We ran HSEsol on EuHgPb (P6₃mc) and found that its electron spin polarization in an energy window around EF is 35.12 % and its maximum spin magnetic moment on a single atom is 6.988 μB.
When a (112̄0)-oriented surface of Sc₂PAs (R3̄m) (9.4 Å film) is calculated with r²SCAN, the electron work function is 4.32 eV.
We ran SevenNet-0 (machine-learned potential) on Ga substituting for Cu in CuCr2Te4 (I41/amd) (1 in 4) and found that its energy of substitution is 0.03 eV.
When a neutral Cs vacancy in Cs2MoF6 (P-3m1) (27-atom cell) is calculated with SCAN+rVV10, the total spin magnetic moment of the cell is 4.998 μB and the maximum spin magnetic moment on a single atom is 1.419 μB.
When a (112̄0)-oriented surface of SrScPt₂Ga₂ (P3̄m1) (8.8 Å film) is calculated with r²SCAN, the γ_surf is 1.27 J/m².
When Co_Pd (6-fold site) in La₆Pd₁₃Zn₄ (Im3̄m) (1 in 26) is calculated with HSE06 (remark: doubtful: it includes the strain energy of another functional's geometry), the energy of substitution is 2.46 eV.
We ran GGA-PBEsol on Ag7AuGe2Sb (Cm) and found that its computed energy gap is 0.00 eV.
When GaAl3Sb4 (Amm2) is calculated with r²SCAN, the lattice parameter a is 4.367 Å, the unit-cell edge length b is 8.730 Å and the lattice constant c is 12.33 Å.
When a (001)-oriented surface of PtBiSb (P2₁3) (9.9 Å film) is calculated with HSE06, the electronic density of states near the Fermi level (within about 0.2 eV) is 0.293 states/eV per atom.
When CaSn₂Se₃ (C2/m) is calculated with LDA, the computed widest gap in the density of states around EF is 0.362 eV and the computed HOMO-LUMO gap is 0.362 eV.
We ran r²SCAN on the (110) surface of UCo (I213) (4.4 Å film) (remark: doubtful: the cells may be in different spin or electronic states, so their differences needn't come from the stated change) and found that its γ_surf is 1.76 J/m².
We ran GGA-PBEsol on neutral In_As (site 7 of 7) in In₂Al₅As₇ (Cm) (42-atom cell, from the pure elements) (remark: doubtful) and found that its E_form is 3.17 eV.
We ran GGA-PBEsol on Mg_Ca in calcium tungstate (C2/c) (1 in 4) (remark: doubtful: it relaxed to a cell whose proportions differ from the given one's by over 8%) and found that its energy of substitution is 2.13 eV.
We ran r²SCAN on a (112̄0)-oriented surface of Sr₃SSe₂ (P3̄m1) (8.7 Å film) and found that its γ_surf is 0.82 J/m².
We ran PET-OMat-S (machine-learned potential) on WSSe (Pmma) (remark: doubtful: it includes the strain energy of another functional's geometry) and found that its ΔHf is -0.67 eV/atom.
When Fe₃Sn (P6₃/mmc) is calculated with GGA-PBEsol, the lattice parameter a is 5.353 Å and the lattice constant c is 4.255 Å. Experiment gives it a = 5.458, c = 4.361 Å (Ni3Sn type (D0_19), X-ray diffraction).